DFT results

DFT-r2SCAN run on C_O near the a-HfO2/a-InGaZn4O7 interface, 6.2 Å from interface 1 on the amorphous InGaZn4O7 side (remark: one site in one model; a metastable level in HSE06; the glass itself may hold the carrier; includes a wider rearrangement of the stack; an unsure charge correction; the same calculation in HSE06 missed its lab check) finished: (+5/+4) charge transition level above the VBM of amorphous InGaZn4O7 = 0.21 eV
HISS run on interstitial F near the interface of amorphous Al2O3 on amorphous InGaZn4O7, 0.3 Å into the amorphous Al2O3 from interface 1, bonded to 2 Al at charge +3, bonded to 1 Al + 1 Zn at charge -1 (remark: one site in one model; a metastable level in HSE06; includes a wider rearrangement of the stack; involves a charge at which the stack's own anions bond to each other; the defect moves or rebonds away from this site; not converged with the cell's size; its depth differs with its charge; the same calculation in HSE06 missed its lab check) finished: (+3/0) charge transition level above the VBM of amorphous InGaZn4O7 = 1.41 eV